[r2SCAN+rVV10] monoclinic Cs3In2PuBr9 (C2/m): calculated band gap = 0.0 eV
[r²SCAN] monoclinic SrAg2GeSe2S2 (C2): ΔH_f = -0.8 eV atom⁻¹
[r²SCAN] ZrSiSb2 (Pm): elastic constant C44 = 51.5 GPa, elastic constant C55 = 67.9 GPa, elastic constant C66 = 89.2 GPa, elastic constant C15 = 4.2 GPa, elastic constant C25 = -0.8 GPa, elastic constant C35 = 8.2 GPa
[r²SCAN] tetragonal ScZr2Ga (P4/mmm): interband imaginary permittivity ε″ at 0.5 eV = 70, interband imaginary permittivity ε″ at 0.75 eV = 56, interband imaginary permittivity ε″ at 1 eV = 43, interband imaginary permittivity ε″ at 1.25 eV = 33, interband imaginary permittivity ε″ at 1.5 eV = 34, interband imaginary permittivity ε″ at 2 eV = 24